| formula | symmetry | method | result |
|---|---|---|---|
| tetragonal Mn-Pd-Zn compound MnPd$_{3}$Zn$_{12}$ | P4/mmm | DFT (r2SCAN) | mean Bader charge (Mn) 0.44 e; mean Bader charge (Pd) -0.65 e; mean Bader charge (Zn) 0.12 e |
| K2AcReN4 | I-4 | DFT (r2SCAN) | mean Bader charge (K) 0.82 e; mean Bader charge (Ac) 2.09 e; mean Bader charge (Re) 2.26 e; mean Bader charge (N) -1.49 e |
| triclinic C$_{14}$H$_{16}$O | P$\bar{1}$ | r²SCAN+rVV10 | mean Bader charge (C) 0.06 e; mean Bader charge (H) 0.02 e; mean Bader charge (O) -1.20 e |
| orthorhombic Sr-Ni-Au-Sn compound Sr$_{2}$NiAuSn$_{4}$ | Amm2 | DFT (r2SCAN) | mean Bader charge (Sr) 1.40 e; mean Bader charge (Ni) -0.59 e; mean Bader charge (Au) -1.18 e; mean Bader charge (Sn) -0.26 e |
| triclinic C$_{22}$H$_{34}$Co$_{2}$N$_{2}$O$_{20}$ | P$\bar{1}$ | r²SCAN+rVV10 | mean Bader charge (N) -1.14 e; mean Bader charge (H) 0.40 e; mean Bader charge (Co) 1.43 e; mean Bader charge (C) 0.51 e; mean Bader charge (O) -1.27 e |
| hexagonal CsK$_{2}$O$_{6}$ | P6/mmm | DFT (r2SCAN) | mean Bader charge (Cs) 0.90 e; mean Bader charge (K) 0.88 e; mean Bader charge (O) -0.44 e |
| hexagonal AsBrHg$_{3}$Se$_{4}$ | P6$_{3}$mc | r²SCAN+rVV10 | mean Bader charge (Hg) 0.46 e; mean Bader charge (As) 0.55 e; mean Bader charge (Se) -0.34 e; mean Bader charge (Br) -0.58 e |
| tetragonal Cu-Al compound CuAl$_{4}$ | I4/m | DFT (r2SCAN) | mean Bader charge (Cu) -0.85 e; mean Bader charge (Al) 0.21 e |
| orthorhombic Fr$_{2}$CuVS$_{4}$ (francium copper vanadium sulfide) | Fddd | r²SCAN+rVV10 | mean Bader charge (Fr) 0.84 e; mean Bader charge (Cu) 0.51 e; mean Bader charge (V) 1.58 e; mean Bader charge (S) -0.94 e |
| monoclinic LiO$_{12}$SbTe$_{3}$ | P2 | DFT (r2SCAN) | mean Bader charge (Li) 0.91 e; mean Bader charge (Sb) 3.09 e; mean Bader charge (Te) 3.43 e; mean Bader charge (O) -1.19 e |
| Sc4NBrCl4 | C2/m | DFT (r2SCAN) | mean Bader charge (Sc) 1.56 e; mean Bader charge (N) -2.22 e; mean Bader charge (Br) -0.79 e; mean Bader charge (Cl) -0.81 e |
| hexagonal YbFe$_{6}$Ge$_{6}$ (ytterbium iron germanide) | P6/mmm | DFT (r2SCAN) | mean Bader charge (Yb) 1.34 e; mean Bader charge (Fe) 0.15 e; mean Bader charge (Ge) -0.38 e |
| C14H8N6O2 | P21/c | r²SCAN+rVV10 | mean Bader charge (C) 0.46 e; mean Bader charge (H) 0.13 e; mean Bader charge (O) -1.15 e; mean Bader charge (N) -0.86 e |
| orthorhombic Hf-Bi compound HfBi | Pmmn | r²SCAN+rVV10 | mean Bader charge (Hf) 0.81 e; mean Bader charge (Bi) -0.81 e |
| Rb2AuF | Pnma | r²SCAN+rVV10 | mean Bader charge (Rb) 0.83 e; mean Bader charge (Au) -0.78 e; mean Bader charge (F) -0.88 e |
| monoclinic KCoCrSe$_{3}$ (potassium cobalt chromium selenide) | P2$_{1}$/m | DFT (r2SCAN) | mean Bader charge (K) 0.82 e; mean Bader charge (Co) 0.68 e; mean Bader charge (Cr) 1.27 e; mean Bader charge (Se) -0.92 e |
| orthorhombic AgPdO$_{3}$ (silver palladium oxide) | Cmmm | DFT (r2SCAN) | mean Bader charge (Ag) 1.01 e; mean Bader charge (Pd) 1.49 e; mean Bader charge (O) -0.83 e |
| orthorhombic AgNO$_{5}$Te | Pbcn | DFT (r2SCAN) | mean Bader charge (Ag) 0.79 e; mean Bader charge (N) 0.89 e; mean Bader charge (Te) 2.43 e; mean Bader charge (O) -0.82 e |
| Hf4CoGe | P4/mcc | DFT (r2SCAN) | mean Bader charge (Hf) 0.88 e; mean Bader charge (Co) -1.95 e; mean Bader charge (Ge) -1.57 e |
| tetragonal Nb-V-W compound Nb$_{2}$VW | P4/mmm | DFT (r2SCAN) | mean Bader charge (Nb) 0.36 e; mean Bader charge (V) 0.34 e; mean Bader charge (W) -1.06 e |
| monoclinic Hf-Pd-Pt compound Hf$_{2}$Pd$_{5}$Pt$_{5}$ | C2/m | DFT (r2SCAN) | mean Bader charge (Hf) 1.96 e; mean Bader charge (Pd) -0.18 e; mean Bader charge (Pt) -0.60 e |
| L12-ordered AgCu$_{3}$ | - | DFT (r2SCAN) | mean Bader charge (Cu) 0.06 e; mean Bader charge (Ag) -0.18 e |
| Ge14Si15P3 | P1 | DFT (r2SCAN) | mean Bader charge (Ge) -0.11 e; mean Bader charge (Si) 0.34 e; mean Bader charge (P) -1.17 e |
| monoclinic Ba$_{6}$Br$_{3}$IrS$_{2}$ | C2/m | r²SCAN+rVV10 | mean Bader charge (Ba) 1.29 e; mean Bader charge (Ir) -2.20 e; mean Bader charge (S) -1.49 e; mean Bader charge (Br) -0.87 e |